Calculated properties

crystal & symmetry & functional & energy above the convex hull [meV per atom] & atomisation energy per atom [eV per atom] & density [g/cc] \\
\hline
LiAlGeS4 & I-4 & r²SCAN & 17 & 3.98 & 2.59 \\